{"compound": "(101̄0) Co1 Pt2 Rh1 surface", "space_group": "R3̄m, no. 166", "system": "7.8 Å film", "method": "r²SCAN", "remark": "doubtful", "surface formation energy [J/m^2]": 2.10}
{"compound": "Mo1 Se6 Ta1 W1", "space_group": "Cm, no. 8", "method": "rVV10", "DOS near EF (about ±0.2 eV) [states/eV per atom]": 0.418}
{"compound": "Li2AcBS4", "space_group": "I-42m", "system": "(100) surface, 6.3 Å film", "method": "GGA-PBEsol", "IP [eV]": 5.99}
{"compound": "(112̄0) ordered Ga₀.₇₅Al₀.₂₅P₀.₅Sb₀.₅ surface", "space_group": "R3m, no. 160", "system": "4.1 Å film", "method": "HSE", "electron affinity [eV]": 3.47}
{"compound": "(101̄0) Cu1 In3 La3 Pt2 surface", "space_group": "P6̄2m, no. 189", "system": "20.0 Å film", "method": "r²SCAN", "mean NN distance [angstrom]": 2.905, "slab thickness d between the centres of the outermost atoms [angstrom]": 18.61, "shortest interatomic distance [angstrom]": 2.741}
{"compound": "La2 Ni3 Si4 Zn1", "space_group": "C222, no. 21", "system": "point defect Mn_Ni (5-fold site), 1 in 9", "method": "r²SCAN", "DOS near EF (about ±0.4 eV) [states/eV per atom]": 0.424, "spin polarization near the Fermi level [%]": -3.15, "total spin magnetic moment of the cell [μB]": 3.272, "maximum spin magnetic moment on a single atom [μB]": 3.413}
{"compound": "pyrite-type iridium oxide", "system": "point defect As_O, 1 in 16", "method": "r2SCAN+D3(BJ)-ATM", "DOS near EF (about ±0.4 eV) [states/eV per atom]": 0.586}
{"compound": "(010) B4 Ti3 surface", "space_group": "Immm, no. 71", "system": "4.8 Å film", "method": "PET-OMAD-S (machine-learned potential)", "surface formation energy [J/m^2]": 3.60}